Calculated properties

Compound; Symmetry; System; Functional; Remark; Surface energy σ [J m⁻²]
cubic InAl3As4; P-43m; (310)-oriented surface; r²SCAN; -; 1.0
orthorhombic Ti5Ir; Cmmm; (011)-oriented surface; r²SCAN; -; 2.0
Cs12Hg12InSb11Se36; Cm; (010) surface; r²SCAN; -; 0.2
tetragonal RuAl3; P42/mnm; (111)-oriented surface; r2SCAN+rVV10; may be polar; 1.9